* MoCoPt₂ (space group #63): DFT (PBEsol) mixing energy relative to MoCo₃ and MoPt₃ in the P63/mmc structure 2.128 meV/atom, VRH Poisson's ratio 0.335, longitudinal sound speed in the polycrystalline material 5.116 km s⁻¹, polycrystalline transverse sound velocity 2.551 km s⁻¹, Debye temperature ΘD from the average sound velocity 355.3 K